{"compound": "Nb1 O8 Zr3", "space_group": "I4/mmm", "system": "under 1.5 GPa", "method": "r2SCAN", "change in volume [%]": -0.560}
{"compound": "S2 Se4 Sn3", "space_group": "C2/m", "system": "C2/m ordering, 44% unlike pairs", "method": "PBE+D3(BJ)", "energy relative to the C2/m order with 56% unlike pairs [meV/atom]": -0.630}
{"compound": "α-germanium(IV) nitride", "system": "(101̄0)-plane biaxial strain: +2%, cell clamped out of plane", "method": "PBEsol", "energy relative to the unstrained cell [meV/atom]": 12.46, "mean in-plane stress, positive in tension [GPa]": 7.723}
{"compound": "Co5 Pt1 Ti4", "space_group": "P4/mmm", "system": "biaxial ε_∥ = +1%, (001) plane", "method": "PBE", "density of states within about 0.2 eV of the Fermi level [states/eV per atom]": 0.968, "mean in-plane stress, positive in tension [GPa]": 3.000}
{"compound": "niobium iron antimonide half-Heusler", "system": "+6.75% [001]/[110] shear strain", "method": "r2SCAN", "remark": "without LO-TO splitting", "highest zone-center phonon [cm-1]": 283}
{"compound": "ordered InGa₀.₅Al₀.₅Se₃", "space_group": "R3", "system": "uniaxial strain ε = +2% along [0001]", "method": "PBE", "lattice constant a [Å]": 6.719, "lattice constant c [Å]": 18.72, "density [g/cm³]": 5.447, "mean distance to the nearest neighbour [Å]": 2.617, "shortest distance from In to its first shell of neighbours [Å]": 2.709, "longest distance from In to its first shell of neighbours [Å]": 2.945}
{"compound": "wurtzite beryllium selenide", "system": "(0001)-plane biaxial strain: +3%, cell clamped out of plane", "method": "MACE-MPA-0 (machine-learned potential)", "energy relative to the unstrained cell [meV/atom]": 19.60, "mean in-plane stress, positive in tension [GPa]": 5.522}
{"compound": "CaCl2", "space_group": "P42/mnm", "system": "at 3 GPa", "method": "r2SCAN", "electron effective mass [m_e]": 0.84}
{"compound": "Hf3WO8", "space_group": "Amm2", "method": "PET-OMat-S (machine-learned potential)", "remark": "without LO-TO splitting", "highest zone-center phonon [cm-1]": 652}
{"compound": "Cu", "space_group": "Fm-3m", "method": "PBE+D3(BJ)", "density of states within about 0.2 eV of the Fermi level [states/eV per atom]": 0.296, "mean Fermi velocity [10⁵ m/s]": 11.01, "shear modulus (Hill average) [GPa]": 60.65, "Young's modulus (Hill average) [GPa]": 161.9, "elastic constant C11 [GPa]": 203.9, "elastic constant C12 [GPa]": 142.8, "measured": "shear modulus 46.4 GPa (fcc), Young's modulus 130 GPa (fcc, 298 K), C11 168.4 GPa (single crystal, 300 K, adiabatic), C12 121 GPa (fcc, single crystal)"}
{"compound": "ordered Sc₀.₅Al₀.₅N", "space_group": "R3̄m", "method": "LDA", "calculated smallest direct gap [eV]": 2.453}
{"compound": "Al1 B5 P6", "space_group": "P6̄2m", "method": "r²SCAN+rVV10", "calculated smallest direct gap [eV]": 0.686}
{"compound": "Na2PtC2", "space_group": "P-3m1", "method": "r2SCAN", "remark": "doubtful", "hole mass (harmonic mean over directions) [m_e]": 0.517}
{"compound": "In1 S1 Se1 Tl1", "space_group": "R3m", "method": "PBE", "bulk modulus [GPa]": 43}
{"compound": "Ge6 Si5 Sn1", "space_group": "P3m1", "system": "biaxial ε_∥ = +3%, (0001) plane", "method": "r2SCAN", "volume [Å³/atom]": 24}
{"compound": "NaCl-type barium telluride", "system": "uniaxial strain ε = -1.5% along [111]", "method": "PBEsol", "energy relative to the unstrained cell [meV/atom]": 0.871, "uniaxial stress, positive in tension [GPa]": -0.432}